Calculated properties

TiRu₄AlGe₂ (No. 139) by DFT (r2SCAN) → incompressibility 242 GPa
MgTaN₂ (No. 141) by DFT (r2SCAN) → incompressibility 263 GPa
La3Bi5O8I8 (P4mm) by r²SCAN+rVV10 → incompressibility 34 GPa
TaMnAl (No. 63) by DFT (r2SCAN) → incompressibility 147 GPa
Lu2CrO6 (Pc) by DFT (r2SCAN) → incompressibility 114 GPa
ZrTiN2 (R-3m) by DFT (PBEsol) → incompressibility 277 GPa
Hf₄AsTe₇ (No. 156) by DFT (r2SCAN) → incompressibility 23 GPa
Hf₈N (No. 164) by DFT (r2SCAN) → incompressibility 126 GPa
hexagonal ZnTiO₃ by DFT (r2SCAN) → incompressibility 194 GPa
RbBi₂ (No. 194) by r²SCAN+rVV10 → incompressibility 33 GPa
Mg₂NiRhAs₂ (No. 31) by DFT (r2SCAN) → incompressibility 116 GPa
Cu₅S₃ (No. 12) by DFT (PBEsol) → incompressibility 74 GPa